Computed values

optB88-vdW//rev-vdW-DF2 gives PF2 adsorbed on the Ru (0001) facet (remark: the same calculation in rev-vdW-DF2 missed its lab check) a formation energy taking HF(g), PH3(g) and H2(g) as reference states of -2.89 eV.

HSE06 gives S on the O site in α-quartz SiO2 (net magnetization 0 μB (q = +2), 1 μB (q = +1)) (remark: it has rearranged away from the named sites; the same atoms are lower as another defect; one vibration describes it poorly; such barriers missed their lab check, and real ones can be far lower) a classical h⁺ capture barrier (CCD curve crossing, q_initial = +1) of 0.89 eV.

r²SCAN+rVV10 predicts that a substrate-free HfO2 film with a thickness of 8 cation layers, cut parallel to the (011) plane of the polar Pca21 crystal (Ps along c, 1 × (NH2⁻ on the + face, H⁺ on the − face) adsorbed per cell of area 37 Å²) (remark: not checked against measurements) has an interlayer separation Δz between cation planes 7 and 8 (plane 1 at the positive polar surface) of 1.603 Å.

r2SCAN predicts that an O atom (bonded to 1 Ga and 2 Zn; to 2 Ga and 2 Zn without the defect; 3.28 Å from the defect) at interstitial H (charge +1; as a hydroxyl; nearest metals Zn at 2.5 Å, Zn at 2.5 Å, In at 2.8 Å, Zn at 3.4 Å and In at 3.5 Å) in low-density amorphous InGaZnO4 (5.53 g/cm³) (remark: not checked against measurements; a learned potential made the glass; without the cell's charged background, about 0.2 eV higher per unit of positive charge; with the core hole its sign may differ) has an initial-state contribution to the O 1s binding energy shift from the average over O atoms in the defect-free film of -0.07 eV and a ΔEB(O 1s, initial state) with respect to the same site in the defect-free cell of 0.08 eV.

r²SCAN + Boltzmann transport with a constant mean free path gives B33 ZrNi (Cmcm) (r²SCAN meta-GGA geometry, axes labelled b, c, a from longest to shortest) (remark: this method missed its lab check; the lattice has imaginary phonons at 295 K in one or more functionals; the bands' parts of the mean Hall coefficient nearly cancel, so unequal scattering could change even its sign) an apparent carrier concentration from the magnitude of the mean Hall coefficient at 295 K of 23.9 ×10²² cm⁻³ and a Hall mobility at 295 K divided by the mean free path in nm of 0.164 cm2/V·s.

RPBE gives three-coordinated Si defect (2 × Si, 1 × O neighbors) near the interface of Si(001) with SiO2 (1.2 Å into the Si from interface 1, total charge 0, reaction: Si• + NH3 → Si-NH2 + H) (remark: one path at one site in one model; the released atom ends up bonded, not free; an end point may not be fully relaxed; the path dips below its end; not checked against measurements) a ΔEFS vs. DB⁰ + NH3(g) of 0.39 eV.

r²SCAN+rVV10 predicts that a substrate-free ZrO2 film with a thickness of 7 cation layers, cut parallel to the (100) plane of the polar Pca21 crystal (without surface passivation, polar axis along [001]) (remark: this method missed its lab check) has a cation layer 1–2 spacing change vs. bulk (layer 1 at surface, avg. of both sides) of 1.2 %, a cation layer 2–3 spacing change vs. bulk (layer 1 at surface, avg. of both sides) of 0.8 % and a cation layer 3–4 spacing change vs. bulk (layer 1 at surface, avg. of both sides) of 0.5 %.

r2SCAN gives an In atom (bonded to 5 O; 2.80 Å from the defect) at interstitial H (charge -1; as a hydroxyl; nearest metals Zn at 2.4 Å, Ga at 2.5 Å, In at 2.6 Å, In at 2.7 Å and In at 2.8 Å) in amorphous In-Ga-Zn oxide (In:Ga:Zn = 5:1:3) (remark: not checked against measurements; a learned potential made the glass; metals trap two of the electrons, and in HSE06 such forms are almost never as stable as charge +1; without the cell's charged background, about 0.2 eV higher per unit of positive charge; with the core hole its sign may differ) an initial-state contribution to the In 1s binding energy shift from the average over In atoms in the defect-free film of -0.11 eV and a ΔEB(In 1s, initial state) with respect to the same site in the defect-free cell of -0.08 eV.

LDA + Kubo-Greenwood on PBEsol geometries predicts that amorphous Ru65P35 (melt-quenched, atoms at rest) (remark: the same calculation in r2SCAN missed its lab check on glasses; a learned potential made the glass) has an electrical resistivity in the T → 0 limit of 199 μΩ-cm.

HSE06 predicts that a Li interstitial defect in ZB GaAs (charge state +1) has a radial distance R of the 4 nearest As atoms from Li of 2.50 Å, a harmonic lithium–arsenic stretch constant for the 4 closest arsenic atoms of 2.1 eV/Å², a radial distance R of the 6 nearest Ga atoms from Li of 2.88 Å and a harmonic lithium–gallium stretch constant for the 6 closest gallium atoms of 0.9 eV/Å².

ωB97M-V//ωB97X-D3(BJ) predicts that I atom loss from gaseous TeI2 to form TeI (remark: not checked against measurements) has a BDE(0 K) of 1.39 eV.

r²SCAN-D4//ωB97X-D3(BJ) gives the gas-phase abstraction pathway from SiH2(CH3)2 + Br to SiH(CH3)2 + HBr a molar reaction enthalpy ΔrH at T = 298 K of 8.8 kJ/mol.

HSE06 on r²SCAN geometries predicts that Rh interstitial in hydrogenated amorphous silicon nitride (a-SiN:H, 20 at.% H) (charge state q = +1, arithmetic mean over cells) (remark: not checked against measurements; the glass is a bond-switching model; a lower path may be missing; a saddle is unconfirmed) has a migration energy barrier to a distance of 10 Å, referenced to the lowest site of 3.08 eV.

r²SCAN on HSE06 geometries gives substitutional vanadium in diamond cubic Si (Fd-3m) (charge 0, spin 1/2, about D2d symmetry, nucleus: Si with 3 Si at 2.35 Å and 1 V at 2.45 Å, 2.45 Å from the atom with the most spin, mean of 4 alike) (remark: the ground state is unsure; sensitive to the k-mesh) a net spin within the atom's Voronoi cell of -0.050 electrons.

r2SCAN predicts that an In atom (bonded to 5 O; 3.94 Å from the defect) at interstitial H (charge +1; as a hydroxyl; nearest metals In at 2.4 Å, In at 2.5 Å, In at 2.6 Å, In at 2.8 Å and In at 3.3 Å) in amorphous In-Zn oxide (In:Zn = 5:1) (remark: not checked against measurements; a learned potential made the glass; without the cell's charged background, about 0.2 eV higher per unit of positive charge; with the core hole its sign may differ) has an initial-state contribution to the In 1s binding energy shift from the average over In atoms in the defect-free film of 0.21 eV and a ΔEB(In 1s, initial state) with respect to the same site in the defect-free cell of 0.10 eV.

ωB97M-V/SMD//B3LYP-D4 predicts that the cleavage of the Si–Si bond in the Si cluster model Si(OH)3-SiH3 by HF in water (associative attack at 1 molar etchant, with 2 more water molecules included explicitly) (remark: this method missed its lab check) has a contribution of the gas-phase electronic energy to Δ‡G at T = 25 °C of 55.8 kJ/mol, a continuum solvation component of the Gibbs free energy barrier at 25 °C of -27.4 kJ/mol, a ΔZPE‡ at 25 °C of 5.7 kJ/mol, a thermal enthalpy part of the Gibbs energy barrier at 25 °C of -1.8 kJ/mol and an entropic component of the activation free energy (−TΔS, 25 °C) of 50.7 kJ/mol.

B2GP-PLYP-D3(BJ)//ωB97X-D3(BJ) gives the gas-phase dissociative ionization e⁻ + ZnH(SiMe3) → ZnH⁺ + SiMe3 + 2 e⁻ (remark: not checked against measurements) a minimum energy thermochemically required for the reaction at 0 K of 10.72 eV.

scalar-relativistic LDA gives a free pair of neutral calcium and selenium atoms (lowest potential curve found, separated-atom asymptote set to zero) (remark: not checked against measurements) a V(r = 2 Å) of -2.531 eV and a V(r = 2.2 Å) of -3.960 eV.

r²SCAN on HSE06 geometries gives Cr on the Zn site in wurtzite ZnO (charge +2, spin 1, about C3v symmetry, nucleus: O with 1 Cr at 1.78 Å and 3 Zn at 2.11 to 2.13 Å, 1.78 Å from the atom with the most spin, mean of 3 alike) an oxygen-17 quadrupole coupling constant (QCC) of -2.03 MHz and a net spin within the atom's Voronoi cell of 0.025 electrons.

r²SCAN+rVV10 predicts that W cluster with 3 atoms on Ir(111) (most stable configuration found, no reaction with the surface) (remark: this method missed its lab check) has an island binding energy per atom with respect to well-separated adatoms (> 0 if bound) of 0.26 eV, a dissociation energy for loss of one atom as an isolated adatom of 1.04 eV, a formation energy per atom with respect to bulk metal of 1.43 eV and a cluster binding energy per atom with respect to atoms in vacuum (> 0 if bound) of 6.92 eV.

harmonic transition-state theory on rev-vdW-DF2 predicts that the reaction NH3* + I* → NH2* + HI* on Cu(111) (remark: this method missed its lab check on barriers; only an estimate, as no saddle converged) has a log10 of the forward rate constant in s⁻¹ at 200 °C, per site at unit coverages of -8.8, a log10 of the forward rate constant in s⁻¹ at 300 °C, per site at unit coverages of -5.0, a log10 of the forward rate constant in s⁻¹ at 400 °C, per site at unit coverages of -2.4 and a log10 of the reverse rate constant in s⁻¹ at 300 °C, per site at unit coverages of 12.3.

PBEsol predicts that a cluster of 5 Mo atoms on the bare GaN(10-10) surface (most stable configuration found, no reaction with the surface) (remark: the same calculation in r2SCAN+rVV10 missed its lab check) has an island binding energy per atom with respect to well-separated adatoms (> 0 if bound) of 1.66 eV, a formation energy per atom with respect to bulk metal of 2.12 eV and a cluster binding energy per atom with respect to atoms in vacuum (> 0 if bound) of 5.00 eV.

PBE0-D3(BJ)//ωB97X-D3(BJ) predicts that the gas-phase dissociative ionization e⁻ + SiH2(OH) → SiH2⁺ + OH + 2 e⁻ (remark: not checked against measurements) has a minimum energy thermochemically required for the reaction at 0 K of 13.25 eV.

harmonic transition-state theory on r²SCAN+rVV10//rev-vdW-DF2 predicts that the reaction CHCHCHC* → CHCHCH* + C* on Si-terminated tetragonal MoSi2(112) (remark: the same calculation in rev-vdW-DF2 missed its lab check on barriers; the surface itself rearranges) has a log10 of the reverse rate constant in s⁻¹ at 300 °C, per site at unit coverages of 5.9.